Sc3GeN2 (P63/mmc) by r2SCAN -> total magnetic moment per atom 0.00 Bohr magnetons per atom
Ce3Sn7 (Cmmm) by r2SCAN -> total magnetic moment per atom 0.00 Bohr magnetons per atom
In2MgLi5 (I4/mmm) by r2SCAN -> total magnetic moment per atom 0.00 Bohr magnetons per atom
RuNb2B2 (P4/mnc) by r2SCAN -> total magnetic moment per atom 0.00 Bohr magnetons per atom
GaMg6Li12 (R-3) by r²SCAN+rVV10 -> total magnetic moment per atom 0.00 Bohr magnetons per atom
Ga2Nb3TaC2 (P3m1) by r2SCAN -> total magnetic moment per atom 0.00 Bohr magnetons per atom
Nb3LaSr3O12 (R3) by r2SCAN -> total magnetic moment per atom 0.00 Bohr magnetons per atom
TlMgY (P-62m) by r2SCAN -> total magnetic moment per atom 0.00 Bohr magnetons per atom